Computed values

According to r2SCAN, the (10-11) surface of LaSi2 (space group No. 191) has a workfunction of 3.8 eV.
At the r2SCAN level, Al2Cu2SeS3 (space group No. 5) shows an enthalpy of formation of -0.9 eV/atom.
According to r²SCAN+rVV10, Ag8Cd4FeSn3Se12S4 (space group Cm) has a magnetization M of 0.1 Bohr magnetons per atom.
At the r2SCAN level, Ir2MgO6 (space group No. 136) shows a crystal density of 8.84 g/cm^3, a signed distance to the hull of all other phases (positive above) of -52 meV atom⁻¹, a crystal binding energy relative to isolated atoms of 5.02 eV/atom and an electronic DOS g(E_F) of 0.22 per eV per atom.
At the r2SCAN level, the (110) surface of AcGe2 (space group No. 141) shows a workfunction of 3.4 eV.
According to r²SCAN+rVV10, TbCu3Te3 (space group R-3) has an enthalpy of formation of -0.6 eV/atom.
At the r2SCAN level, the (001) surface of Nb4TiC4 (space group No. 87) (remark: on (001), N next to Nb, H to Nb and Ti) shows an E_ads(dissociated NH3, adjacent fragments, r2SCAN) of -1.66 eV.
At the r2SCAN level, Sc2AsS (space group No. 166) shows a calculated energy band gap of 0.0 eV.